Simulation summary

crystal & space group & functional & remark & enthalpy of mixing ΔH$_{mix}$ from the Amm2 end members Cd$_4$SSe$_2$Te and Zn$_4$SSe$_2$Te [meV per atom] \\
\hline
ZnCd3SSe2Te & Amm2 & HSE06 & doubtful: it includes the strain energy of another functional's geometry & 41.61 \\